Calculated properties

compound & space group & case & method & remark & cell volume per atom [Å3/atom] \\
\hline
Al$_3$AuRh$_2$Zr$_3$ & P$\bar{6}$2m & - & SCAN & - & 17.4 \\
CaO$_2$ (calcium peroxide) & C2/c & +1% uniaxial strain along [010] & DFT (r2SCAN) & - & 12.4 \\
AlGa$_3$BN$_5$ & R3m & - & PET-MAD-S 1.6 (machine-learned potential) & - & 10.1 \\
Cu$_2$SrO$_2$ & I4$_1$/amd & -0.8% uniaxial strain along [110] & rigid-ion Morse (force field) & doubtful: it relaxed to a cell whose proportions differ from the given one's by over 8% & 13.6 \\